Calculated properties

BLYP gives the cadmium zinc nitride Cd3ZnN (Pm-3m) (remark: without LO-TO splitting) a highest Γ-point phonon frequency of 355 cm⁻¹.
GGA-PBEsol predicts that Li2FeO2 (P-3m1) (on the lattice of Li2MnO2) has a net spin moment of 0.8 Bohr magnetons per atom.